First-principles data

Formula  Symmetry  Functional  Result
Sc2H  Pna21  DFT (r2SCAN)  magnetic polarization J 0.065 T; spin polarisation at the Fermi level -6 %
MgNi3C (magnesium nickel carbide)  Pm-3m  DFT (r2SCAN)  magnetic polarization J 0.12 T; spin polarisation at the Fermi level -65 %
Li2UTi2S6  C2/m  DFT (r2SCAN)  magnetic polarization J 0.22 T; spin polarisation at the Fermi level 100 %
Ag3PtCl8 (silver platinum chloride)  C222  r2SCAN+rVV10  magnetic polarization J 0.010 T; spin polarisation at the Fermi level -61 %
Tl2Mn3Te6 (thallium manganese telluride)  C2/m  r2SCAN+rVV10  magnetic polarization J 0.40 T; spin polarisation at the Fermi level 83 %
CrHfTiO6 (chromium hafnium titanium oxide)  P42nm  r2SCAN+U  magnetic polarization J 0.24 T
NiCoSe4 (nickel cobalt selenide)  P21/c  DFT (r2SCAN)  magnetic polarization J 0.11 T; spin polarisation at the Fermi level 100 %
Bi25FeO39  P1  r2SCAN+U  magnetic polarization J 0.054 T
Na6PuO6 (sodium plutonium oxide)  R-3  DFT (r2SCAN)  magnetic polarization J 0.13 T
intermetallic Ba2Sr3Au2  C2/m  DFT (r2SCAN)  magnetic polarization J 0.016 T; spin polarisation at the Fermi level -8 %
BaPuV2O8 (barium plutonium vanadium oxide)  C2/m  DFT (r2SCAN)  magnetic polarization J 0.23 T
CsUH2Cl8  P-1  r2SCAN+rVV10  magnetic polarization J 0.037 T
α-EuB3O6  -  DFT (r2SCAN)  magnetic polarization J 0.70 T
Pu2BrCl4  R-3m  r2SCAN+U  magnetic polarization J 0.62 T; spin polarisation at the Fermi level 100 %
C20H26MnN4O12S2  P-1  r2SCAN+rVV10  magnetic polarization J 0.10 T
CeVOTe2  C2/m  DFT (r2SCAN)  magnetic polarization J 0.32 T; spin polarisation at the Fermi level 87 %
NiB2S4O16  C2/c  r2SCAN+U  magnetic polarization J 0.087 T
EuGeN2  I-42d  DFT (r2SCAN)  magnetic polarization J 1.45 T
PdCr2Se4 (palladium chromium selenide)  Fd-3m  DFT (r2SCAN)  magnetic polarization J 0.41 T; spin polarisation at the Fermi level 24 %
AgPdPtF6 (silver palladium platinum fluoride)  P42nm  DFT (r2SCAN)  magnetic polarization J 0.087 T
K2LiNiBr6  R-3m  r2SCAN+U+rVV10  magnetic polarization J 0.004 T; spin polarisation at the Fermi level 2 %
intermetallic VMn3Ru4  Pmmm  DFT (r2SCAN)  magnetic polarization J 1.12 T; spin polarisation at the Fermi level 63 %
Mg2Ru2Ge (magnesium ruthenium germanide)  P4/mbm  DFT (r2SCAN)  magnetic polarization J 0.084 T; spin polarisation at the Fermi level -43 %
Fe2Ni3Ir  P21/m  DFT (r2SCAN)  magnetic polarization J 1.50 T; spin polarisation at the Fermi level -50 %